| crystal | case | functional | remark | result |
|---|---|---|---|---|
| clean NiAl(110) | surface Al atom (bonded to 6 Ni and 4 Al, and to Se of the adsorbate; level with the adsorbate-free surface's top heavy atom; one of 2 alike) beside reacted H2Se (split into Se (on Al and Ni) and 2 × H (on Ni)), adsorption density 1.08 nm⁻² | RPBE ΔSCF on r2SCAN+rVV10 geometries | its lab check passed, but had no case like this; its calibration, in a metal, may not carry over; other products may be lower | BE(Al 2p3/2) relative to the Fermi edge with single-line experimental calibration 72.80 eV |
| clean AlN(10$\bar{1}$0) | surface Al atom (bonded to 3 N, and to C of the adsorbate; 0.1 Å above the adsorbate-free surface's top heavy atom) beside intact adsorbed C2H4, adsorption density 1.08 nm⁻² | HSE06 ΔSCF on r2SCAN+rVV10 geometries | its lab check passed, but had no case like this; its calibration, in a metal, may not carry over | aluminum 2p3/2 ionisation energy referred to the adsorbate-free surface's vacuum level after calibration against a single measured line 77.49 eV |
| bare Co(0001) | Al atom (in CH3Al; bonded to C, and to 3 Co of the surface) of reacted AlMe3 (split into CH3Al (on Co) and 2 × CH3 (on Co)), coverage 1.19 per nm² | r2SCAN ΔSCF on r2SCAN+rVV10 geometries | its lab check passed, but had no case like this; its calibration, in a metal, may not carry over; other products may be lower | BE(Al 2p3/2) relative to the Fermi edge with single-line experimental calibration 72.51 eV |
| amorphous Al2O3 with 7.2 OH per nm² | surface Al atom (bonded to 5 O, and to O of the adsorbate; 1.8 Å below the adsorbate-free surface's top heavy atom) beside intact adsorbed Ti(OMe)4, coverage 0.90 per nm² | PBEsol ΔSCF on r2SCAN+rVV10 geometries | its lab check passed, but had no case like this; one small patch, and a learned potential made the glass; the surface is metastable, as it has a lower form; its calibration, in a metal, may not carry over | aluminum 2p3/2 ionisation energy referred to the adsorbate-free surface's vacuum level after calibration against a single measured line 79.65 eV |
| bare Al(111) surface | surface Al atom (bonded to 9 Al, and to B of the adsorbate; 0.2 Å above the adsorbate-free surface's top heavy atom) beside intact adsorbed BCl3, adsorption density 0.91 nm⁻² | r2SCAN ΔSCF on r2SCAN+rVV10 geometries | its lab check passed, but had no case like this | BE(Al 2p3/2) relative to the Fermi edge with single-line experimental calibration 72.40 eV; XPS chemical shift of Al 2p3/2 from the substrate component -0.26 eV; initial-state term of ΔE$_{B}$(Al 2p3/2) relative to the substrate line -0.31 eV; screening component of the substrate-referenced aluminum 2p3/2 binding-energy shift 0.05 eV |
| bare RuAl(110) | surface Al atom (bonded to 6 Ru and 2 Al, and to F of the adsorbate; level with the adsorbate-free surface's top heavy atom; one of 2 alike) beside reacted CF3 (split into CF (on Ru) and 2 × F (on Al and Ru)), coverage 1.00 per nm² | r2SCAN ΔSCF on r2SCAN+rVV10 geometries | its lab check passed, but had no case like this; its calibration, in a metal, may not carry over; other products may be lower | BE(Al 2p3/2) relative to the Fermi edge with single-line experimental calibration 72.48 eV |
| gaseous aluminium tribromide (AlBr3) | Al atom (bonded to 3 Br), isolated molecule | RPBE ΔSCF on r2SCAN+rVV10 geometries | its lab check passed, but lacked some of these elements; its calibration, in a metal, may not carry over | binding energy E$_{b}$ of the aluminum 2p3/2 level with respect to the vacuum level on a scale anchored to one measured peak 81.97 eV |
| α-cristobalite SiO2(101) with 4.9 single silanols per nm² | Al atom (in AlCl2; bonded to 2 Cl, and to 2 O of the surface) of the adsorbed product of the step O-H* + AlCl3 → O-AlCl2* + HCl, coverage 0.61 per nm² | HSE06 ΔSCF on r2SCAN+rVV10 geometries | its lab check passed, but had no case like this; its calibration, in a metal, may not carry over; the product may have lower forms | aluminum 2p3/2 ionisation energy referred to the adsorbate-free surface's vacuum level after calibration against a single measured line 81.00 eV |
| Si(100)-(2×1) with one OH and one H coadsorbed on each dimer in a non-alternating arrangement along the row | Al atom (bonded to O and 2 C, and to O of the surface) of intact adsorbed AlMe2(OiPr), adsorption density 0.85 nm⁻² | HSE06 ΔSCF on r2SCAN+rVV10 geometries | its lab check passed, but had no case like this; its calibration, in a metal, may not carry over | aluminum 2p3/2 ionisation energy referred to the adsorbate-free surface's vacuum level after calibration against a single measured line 77.33 eV |
| β-Si3N4(0001) with 6.0 NH2 and 6.0 NH per nm² | Al atom (in C2H7AlN; bonded to N and C, and to 3 N of the surface) of the adsorbed product of the step N-AlEt2* + NH3 → N-AlEt(NH2)* + C2H6 (earlier: AlEt3 monomer binds at N-H and loses Et as C2H6), coverage 0.67 per nm² | HSE06 ΔSCF on r2SCAN+rVV10 geometries | its lab check passed, but had no case like this; its calibration, in a metal, may not carry over; the product may have lower forms | aluminum 2p3/2 ionisation energy referred to the adsorbate-free surface's vacuum level after calibration against a single measured line 76.90 eV |
| H-terminated Si$_{0.5}$Ge$_{0.5}$(100)-(2×1) (one H per dimer atom) | Al atom (in C2H6Al; bonded to 2 C, and to Ge of the surface) of reacted AlMe3 (split into C2H6Al (on Ge) and CH3 (on Si)), adsorption density 0.82 nm⁻² | HSE06 ΔSCF on r2SCAN+rVV10 geometries | its lab check passed, but had no case like this; one random arrangement of the alloy; its calibration, in a metal, may not carry over; other products may be lower | aluminum 2p3/2 ionisation energy referred to the adsorbate-free surface's vacuum level after calibration against a single measured line 77.60 eV |